First-principles data

We ran r2SCAN+U on V2O2(AsO4) [P212121] and found that its formation energy is -2.12 eV/atom.
We ran DFT-r2SCAN on NaAuHfO<sub>3</sub> [C2/m] and found that its crystallographic density D<sub>x</sub> is 8.91 g cm⁻³, its E<sub>compound</sub> − E<sub>competing</sub> phases is 56 meV per atom and its crystal binding energy relative to isolated atoms is 5.59 eV/atom.
When InVTe<sub>3</sub> [R-3m] is calculated with HSE06+D3, the calculated E<sub>g</sub>^dir is 0.90 eV and the crystallographic density D<sub>x</sub> is 6.04 g cm⁻³.
We ran rev-vdW-DF2 on AlSI [Pca2<sub>1</sub>] and found that its crystallographic density D<sub>x</sub> is 3.36 g cm⁻³ and its E<sub>compound</sub> − E<sub>competing</sub> phases is -3 meV per atom.
When TlAgCd6O8 [Fm-3m] is calculated with DFT-r2SCAN, the volume is 13.3 Å³/atom.
When AlTa<sub>3</sub>N<sub>6</sub> [Pna2<sub>1</sub>] is calculated with DFT-r2SCAN, the calculated E<sub>g</sub>^dir is 1.86 eV.
We ran DFT-r2SCAN on CrAu<sub>7</sub>Bi [C2/m] and found that its formation energy is -0.03 eV/atom.
When V<sub>4</sub>MnFe<sub>3</sub> [P-4m2] is calculated with DFT-r2SCAN, the formation energy is 0.00 eV/atom.
When LaLuMgIn [F-43m] is calculated with DFT-r2SCAN, the formation energy is -0.36 eV/atom.
We ran DFT-r2SCAN on HoTi<sub>2</sub>Al [R-3m] and found that its volume is 20.5 Å³/atom.
When Ru<sub>2</sub>Ag<sub>3</sub>As<sub>5</sub> [Pnma] is calculated with r2SCAN+rVV10, the total magnetic moment per atom is 0.00 μB per atom.
We ran r2SCAN+U on Na<sub>2</sub>FeAlMo<sub>2</sub>O<sub>10</sub> [P-1] and found that its crystallographic density D<sub>x</sub> is 4.14 g cm⁻³ and its E<sub>compound</sub> − E<sub>competing</sub> phases is 95 meV per atom.